## Hf2N (P42/mnm), (111) surface
r²SCAN+rVV10 results
surface energy: 2.47 J/m²

## Zn₂SnGeN₄(010) slab (Pc)
r²SCAN+rVV10 results
surface energy: 1.96 J/m²